SSb2Se2 (space group Cc) was studied in PBEsol+D3(BJ) (remark: doubtful: it includes the strain energy of another functional's geometry), where its formation energy equals -0.10 eV/atom. Within DFT-r2SCAN, Ca2N3Ta (space group C2/m) is found to have a formation energy of -1.45 eV/atom. Within DFT-HSE06, B2Pt3Y (space group P6/mmm) is found to have a formation energy of -0.69 eV/atom. Within DFT-r2SCAN, CsI2O6Rb (space group Pm) is found to have a formation energy of -1.12 eV/atom.